Computed values

formula  space group  functional  result
Cs$_4$GeS$_6$Si  Cm  r2SCAN+rVV10  electron m* at 21° relative to [101] 1.3 mₑ; electron mass parallel to the b-axis 2.6 mₑ; conduction-band effective mass along the [10$\bar{1}$] axis 8.2 mₑ
CoGe$_2$MgO$_6$  P$\bar{1}$  r2SCAN+U  m$_e$* (13° from [100]) 0.35 mₑ; m$_e$* at 19° from the (010) plane normal 0.38 mₑ; electron effective mass at 12° from the normal to the ab plane 0.39 mₑ
KS$_3$ScZn  Cmcm  r2SCAN  electron mass parallel to the a-axis 0.53 mₑ; electron effective mass m$_e$* along the c direction 1.5 mₑ; electron mass parallel to the b-axis 7.0 mₑ
C$_2$H$_5$N$_3$S$_2$  P2$_1$  r2SCAN+rVV10  conduction-band effective mass at 5° from the c axis 2.2 mₑ; electron mass parallel to the b-axis 6.8 mₑ; m$_e$* at 5° from the (100) plane normal 17 mₑ
C32H30O8S2  P-1  r2SCAN+rVV10  electron mass parallel to the a-axis 1.4 mₑ; conduction-band effective mass at 4° to the b direction 41 mₑ
CsCrGe2Br8  P-3  r2SCAN+U+rVV10  conduction-band effective mass parallel to the ab plane 1.5 mₑ; electron effective mass m$_e$* along the c direction 16 mₑ
V$_2$O$_5$ (vanadium pentoxide)  Cc  r2SCAN  conduction-band effective mass at 30° from the c axis 0.80 mₑ; electron mass parallel to the b-axis 2.1 mₑ; m$_e$* at 30° from the (100) plane normal 4.0 mₑ
LiNaO$_7$P$_2$Zn  C222$_1$  r2SCAN  electron mass parallel to the b-axis 0.49 mₑ; electron mass parallel to the a-axis 0.51 mₑ; electron effective mass m$_e$* along the c direction 0.55 mₑ